Calculated properties

Crystal	Symmetry	Case	Theory	Result
SnAg₂Te₃ (110)	Cmc2₁	6.7 Å thick film	PBEsol	surface energy 0.25 J/m2
ordered In₀.₁₂₅Al₀.₈₇₅N	Cm	neutral vacancy on the aluminum sublattice (V_Al) (site 1 of 5), relative to the pure elements, supercell of 32 atoms	SevenNet-l3i5 (machine-learned potential)	formation energy 8.82 eV